Crystal  Symmetry  Method  Density of states within about 0.2 eV of the Fermi level [states/eV per atom]
Hf3ON  R3m  OFR2  0.360